Computed values

| formula | symmetry | theory | remark | result |
|---|---|---|---|---|
| SrLaAgSe₃ | P2₁/m, No. 11 | HSE | - | calculated direct gap Eg^dir 2.00 eV; calculated electronic band gap Eg with SOC included 1.93 eV |
| Bi₄MnTe₇ | C2/m, No. 12 | HSE | - | calculated direct gap Eg^dir 1.23 eV |
| Tl₃YI₆ | C2, No. 5 | HSE | - | calculated direct gap Eg^dir 3.48 eV; calculated electronic band gap Eg with SOC included 2.88 eV; calculated direct gap Eg,dir with spin-orbit coupling included 3.07 eV |
| NdBi₂O₄I | P4/mmm, No. 123 | HSE | 4f levels left out | calculated direct gap Eg^dir 2.50 eV |
| BaCa₂O₃ | P3̄m1, No. 164 | GW (G0W0@r2SCAN) | - | calculated direct gap Eg^dir 4.80 eV; quasiparticle residue at the top of the valence band 0.76; QP renormalization factor Z_CBM 0.84; calculated electronic band gap Eg with SOC included 4.57 eV; calculated direct gap Eg,dir with spin-orbit coupling included 4.78 eV |
| K₂MnCl₂F₄ | I4/mmm, No. 139 | HSE | - | calculated direct gap Eg^dir 3.17 eV |
| K₅PdAuO₂ | P4/mmm, No. 123 | HSE | - | calculated direct gap Eg^dir 1.09 eV; calculated electronic band gap Eg with SOC included 0.91 eV; calculated direct gap Eg,dir with spin-orbit coupling included 1.00 eV |
| Fr₂NaEuCl₆ | Fm3̄m, No. 225 | HSE | - | calculated direct gap Eg^dir 2.57 eV |